Computed values

Heusler Co2MnGa (Fm-3m), +0.8% uniaxial strain along [110] / PBEsol+DMFT / largest long-lived d-shell local moment in the paramagnetic state: 3.286 Bohr magnetons / largest instantaneous d-shell moment m_inst: 3.500 Bohr magnetons
BrCl₃PdTl₂ (Amm2, #38) / PBEsol+DMFT / largest long-lived d-shell local moment in the paramagnetic state: 0.009 Bohr magnetons / largest instantaneous d-shell moment m_inst: 0.808 Bohr magnetons
IrRuW₂ (Cmmm, #65) / PBEsol+DMFT / largest long-lived d-shell local moment in the paramagnetic state: 0.103 Bohr magnetons / largest instantaneous d-shell moment m_inst: 1.526 Bohr magnetons / mass enhancement m*/m: 1.060
MoTa₅ (P-3m1, #164) / PBEsol+DMFT / largest long-lived d-shell local moment in the paramagnetic state: 0.116 Bohr magnetons / largest instantaneous d-shell moment m_inst: 1.734 Bohr magnetons / mass enhancement m*/m: 1.012